LiZrPtGa (No. 216) by r2SCAN+D3(BJ)-ATM → average high-frequency dielectric constant 16.26, direction-averaged n(0) 4.032, optical birefringence (extraordinary minus ordinary) 0.000
Nb2AlC (No. 160) by DFT (LDA) → theoretical bandgap 0.00 eV [experimental value: Nb2AlC (MAX phase): band gap 0 eV (metallic, no gap)]
Ba4Cu (No. 221) by DFT (PBEsol) → lowest zone-centre optic mode frequency (negative when imaginary) 40.21 cm-1
Pb4O2SBr2 (C2/m) by hybrid DFT (HSE06) → theoretical direct band gap 2.499 eV